Relaxed structures from a DFT study of CC(O)O adsorbed on Ir(100)

They can include metastable forms and reference structures, such as a clean host or a free molecule. Learned potentials proposed many of the starting structures, and made any amorphous part.

A slab (C2Ir80O2), relaxed in rev-vdW-DF2 with the first 48 atoms held:
84
Lattice="10.9144 0 0 0 10.9144 0 0 0 25" pbc="T T F"
Ir 0 0 6
Ir 2.729 0 6
Ir 5.457 0 6
Ir 8.186 0 6
Ir 0 2.729 6
Ir 2.729 2.729 6
Ir 5.457 2.729 6
Ir 8.186 2.729 6
Ir 0 5.457 6
Ir 2.729 5.457 6
Ir 5.457 5.457 6
Ir 8.186 5.457 6
Ir 0 8.186 6
Ir 2.729 8.186 6
Ir 5.457 8.186 6
Ir 8.186 8.186 6
Ir 1.364 1.364 7.929
Ir 4.093 1.364 7.929
Ir 6.822 1.364 7.929
Ir 9.55 1.364 7.929
Ir 1.364 4.093 7.929
Ir 4.093 4.093 7.929
Ir 6.822 4.093 7.929
Ir 9.55 4.093 7.929
Ir 1.364 6.822 7.929
Ir 4.093 6.822 7.929
Ir 6.822 6.822 7.929
Ir 9.55 6.822 7.929
Ir 1.364 9.55 7.929
Ir 4.093 9.55 7.929
Ir 6.822 9.55 7.929
Ir 9.55 9.55 7.929
Ir 0 0 9.859
Ir 2.729 0 9.859
Ir 5.457 0 9.859
Ir 8.186 0 9.859
Ir 0 2.729 9.859
Ir 2.729 2.729 9.859
Ir 5.457 2.729 9.859
Ir 8.186 2.729 9.859
Ir 0 5.457 9.859
Ir 2.729 5.457 9.859
Ir 5.457 5.457 9.859
Ir 8.186 5.457 9.859
Ir 0 8.186 9.859
Ir 2.729 8.186 9.859
Ir 5.457 8.186 9.859
Ir 8.186 8.186 9.859
Ir 1.363 1.368 11.831
Ir 4.077 1.364 11.841
Ir 6.821 1.359 11.821
Ir 9.566 1.364 11.84
Ir 1.363 4.102 11.823
Ir 4.083 4.081 11.822
Ir 6.821 4.093 11.808
Ir 9.559 4.082 11.822
Ir 1.364 6.829 11.808
Ir 4.101 6.824 11.801
Ir 6.821 6.823 11.81
Ir 9.541 6.825 11.8
Ir 1.363 9.543 11.817
Ir 4.099 9.55 11.805
Ir 9.542 9.549 11.804
Ir 6.821 9.555 11.82
Ir 5.479 2.735 13.638
Ir 8.165 2.735 13.637
Ir 2.735 5.481 13.625
Ir 5.459 5.462 13.633
Ir 8.184 5.463 13.633
Ir 10.908 5.483 13.625
Ir 2.736 8.17 13.631
Ir 5.459 8.181 13.634
Ir 8.184 8.181 13.634
Ir 10.907 8.171 13.63
Ir 5.455 10.907 13.64
Ir 8.19 10.906 13.639
Ir 2.804 2.779 13.707
Ir 10.838 2.78 13.708
Ir 2.77 10.898 13.755
Ir 10.871 10.898 13.755
C 1.363 0.403 14.999
O 1.366 2.707 15.299
C 1.364 1.477 16.005
O 1.363 1.429 17.198

A slab (C2Ir80O2), relaxed in rev-vdW-DF2 with the first 48 atoms held:
84
Lattice="10.9144 0 0 0 10.9144 0 0 0 25" pbc="T T F"
Ir 0 0 6
Ir 2.729 0 6
Ir 5.457 0 6
Ir 8.186 0 6
Ir 0 2.729 6
Ir 2.729 2.729 6
Ir 5.457 2.729 6
Ir 8.186 2.729 6
Ir 0 5.457 6
Ir 2.729 5.457 6
Ir 5.457 5.457 6
Ir 8.186 5.457 6
Ir 0 8.186 6
Ir 2.729 8.186 6
Ir 5.457 8.186 6
Ir 8.186 8.186 6
Ir 1.364 1.364 7.929
Ir 4.093 1.364 7.929
Ir 6.822 1.364 7.929
Ir 9.55 1.364 7.929
Ir 1.364 4.093 7.929
Ir 4.093 4.093 7.929
Ir 6.822 4.093 7.929
Ir 9.55 4.093 7.929
Ir 1.364 6.822 7.929
Ir 4.093 6.822 7.929
Ir 6.822 6.822 7.929
Ir 9.55 6.822 7.929
Ir 1.364 9.55 7.929
Ir 4.093 9.55 7.929
Ir 6.822 9.55 7.929
Ir 9.55 9.55 7.929
Ir 0 0 9.859
Ir 2.729 0 9.859
Ir 5.457 0 9.859
Ir 8.186 0 9.859
Ir 0 2.729 9.859
Ir 2.729 2.729 9.859
Ir 5.457 2.729 9.859
Ir 8.186 2.729 9.859
Ir 0 5.457 9.859
Ir 2.729 5.457 9.859
Ir 5.457 5.457 9.859
Ir 8.186 5.457 9.859
Ir 0 8.186 9.859
Ir 2.729 8.186 9.859
Ir 5.457 8.186 9.859
Ir 8.186 8.186 9.859
Ir 1.363 1.363 11.823
Ir 4.09 1.356 11.811
Ir 6.83 1.373 11.774
Ir 9.546 1.373 11.83
Ir 1.367 4.092 11.817
Ir 4.093 4.095 11.812
Ir 6.83 4.088 11.83
Ir 9.548 4.09 11.825
Ir 1.366 6.823 11.81
Ir 4.095 6.823 11.818
Ir 6.82 6.82 11.823
Ir 9.549 6.824 11.817
Ir 4.084 9.541 11.809
Ir 6.814 9.547 11.811
Ir 1.366 9.552 11.818
Ir 9.552 9.55 11.812
Ir 0.019 2.731 13.634
Ir 2.74 2.729 13.632
Ir 5.454 5.45 13.636
Ir 0.008 5.465 13.638
Ir 2.731 5.458 13.637
Ir 8.188 5.476 13.634
Ir 0.001 8.188 13.637
Ir 2.726 8.183 13.637
Ir 5.453 8.187 13.637
Ir 8.186 8.197 13.632
Ir 2.73 10.91 13.637
Ir 10.907 10.911 13.636
Ir 5.463 0.006 13.696
Ir 8.164 0.003 13.684
Ir 5.461 2.706 13.684
Ir 8.219 2.761 13.779
C 6.76 1.301 14.669
O 8.148 2.691 15.83
C 7.209 1.751 16.051
O 6.827 1.37 17.127

A slab (C2Ir80O2), relaxed in rev-vdW-DF2 with the first 48 atoms held:
84
Lattice="10.9144 0 0 0 10.9144 0 0 0 25" pbc="T T F"
Ir 0 0 6
Ir 2.729 0 6
Ir 5.457 0 6
Ir 8.186 0 6
Ir 0 2.729 6
Ir 2.729 2.729 6
Ir 5.457 2.729 6
Ir 8.186 2.729 6
Ir 0 5.457 6
Ir 2.729 5.457 6
Ir 5.457 5.457 6
Ir 8.186 5.457 6
Ir 0 8.186 6
Ir 2.729 8.186 6
Ir 5.457 8.186 6
Ir 8.186 8.186 6
Ir 1.364 1.364 7.929
Ir 4.093 1.364 7.929
Ir 6.822 1.364 7.929
Ir 9.55 1.364 7.929
Ir 1.364 4.093 7.929
Ir 4.093 4.093 7.929
Ir 6.822 4.093 7.929
Ir 9.55 4.093 7.929
Ir 1.364 6.822 7.929
Ir 4.093 6.822 7.929
Ir 6.822 6.822 7.929
Ir 9.55 6.822 7.929
Ir 1.364 9.55 7.929
Ir 4.093 9.55 7.929
Ir 6.822 9.55 7.929
Ir 9.55 9.55 7.929
Ir 0 0 9.859
Ir 2.729 0 9.859
Ir 5.457 0 9.859
Ir 8.186 0 9.859
Ir 0 2.729 9.859
Ir 2.729 2.729 9.859
Ir 5.457 2.729 9.859
Ir 8.186 2.729 9.859
Ir 0 5.457 9.859
Ir 2.729 5.457 9.859
Ir 5.457 5.457 9.859
Ir 8.186 5.457 9.859
Ir 0 8.186 9.859
Ir 2.729 8.186 9.859
Ir 5.457 8.186 9.859
Ir 8.186 8.186 9.859
Ir 1.367 1.357 11.812
Ir 4.095 1.363 11.823
Ir 6.826 1.373 11.83
Ir 9.542 1.373 11.775
Ir 1.364 4.095 11.813
Ir 4.09 4.092 11.818
Ir 6.824 4.09 11.825
Ir 9.542 4.089 11.83
Ir 1.362 6.823 11.818
Ir 4.091 6.824 11.81
Ir 6.823 6.824 11.818
Ir 9.551 6.82 11.823
Ir 1.373 9.541 11.809
Ir 9.558 9.548 11.812
Ir 4.091 9.552 11.818
Ir 6.819 9.55 11.812
Ir 2.718 2.729 13.632
Ir 5.438 2.731 13.634
Ir 0.004 5.45 13.636
Ir 2.726 5.458 13.637
Ir 5.449 5.465 13.638
Ir 8.183 5.476 13.634
Ir 0.004 8.187 13.638
Ir 2.731 8.183 13.638
Ir 5.456 8.188 13.637
Ir 8.185 8.197 13.632
Ir 2.727 10.91 13.638
Ir 5.465 10.911 13.636
Ir 8.207 0.003 13.684
Ir 10.908 0.006 13.696
Ir 10.911 2.707 13.684
Ir 8.152 2.762 13.78
C 9.612 1.302 14.67
O 8.222 2.69 15.831
C 9.161 1.75 16.052
O 9.542 1.366 17.127

A slab (C2Ir80O2), relaxed in rev-vdW-DF2 with the first 48 atoms held:
84
Lattice="10.9144 0 0 0 10.9144 0 0 0 25" pbc="T T F"
Ir 0 0 6
Ir 2.729 0 6
Ir 5.457 0 6
Ir 8.186 0 6
Ir 0 2.729 6
Ir 2.729 2.729 6
Ir 5.457 2.729 6
Ir 8.186 2.729 6
Ir 0 5.457 6
Ir 2.729 5.457 6
Ir 5.457 5.457 6
Ir 8.186 5.457 6
Ir 0 8.186 6
Ir 2.729 8.186 6
Ir 5.457 8.186 6
Ir 8.186 8.186 6
Ir 1.364 1.364 7.929
Ir 4.093 1.364 7.929
Ir 6.822 1.364 7.929
Ir 9.55 1.364 7.929
Ir 1.364 4.093 7.929
Ir 4.093 4.093 7.929
Ir 6.822 4.093 7.929
Ir 9.55 4.093 7.929
Ir 1.364 6.822 7.929
Ir 4.093 6.822 7.929
Ir 6.822 6.822 7.929
Ir 9.55 6.822 7.929
Ir 1.364 9.55 7.929
Ir 4.093 9.55 7.929
Ir 6.822 9.55 7.929
Ir 9.55 9.55 7.929
Ir 0 0 9.859
Ir 2.729 0 9.859
Ir 5.457 0 9.859
Ir 8.186 0 9.859
Ir 0 2.729 9.859
Ir 2.729 2.729 9.859
Ir 5.457 2.729 9.859
Ir 8.186 2.729 9.859
Ir 0 5.457 9.859
Ir 2.729 5.457 9.859
Ir 5.457 5.457 9.859
Ir 8.186 5.457 9.859
Ir 0 8.186 9.859
Ir 2.729 8.186 9.859
Ir 5.457 8.186 9.859
Ir 8.186 8.186 9.859
Ir 1.364 1.378 11.83
Ir 4.086 1.362 11.835
Ir 6.822 1.356 11.816
Ir 9.557 1.361 11.835
Ir 4.081 4.082 11.822
Ir 6.822 4.099 11.801
Ir 9.562 4.082 11.822
Ir 1.364 6.824 11.809
Ir 4.099 6.827 11.804
Ir 6.822 6.827 11.806
Ir 9.544 6.827 11.804
Ir 1.364 9.544 11.805
Ir 4.103 9.545 11.797
Ir 9.54 9.545 11.797
Ir 6.822 9.553 11.812
Ir 1.364 4.081 11.857
Ir 5.491 2.734 13.628
Ir 8.152 2.734 13.628
Ir 2.739 5.493 13.629
Ir 5.464 5.467 13.633
Ir 8.179 5.467 13.633
Ir 10.904 5.493 13.629
Ir 2.735 8.188 13.629
Ir 5.46 8.187 13.633
Ir 8.183 8.186 13.633
Ir 10.908 8.188 13.629
Ir 5.454 10.903 13.64
Ir 8.189 10.903 13.64
Ir 2.746 10.897 13.739
Ir 10.896 10.896 13.739
Ir 2.836 2.802 13.756
Ir 10.807 2.802 13.756
C 1.364 0.764 14.866
C 1.364 2.081 15.561
O 0.224 2.657 15.819
O 2.504 2.658 15.818
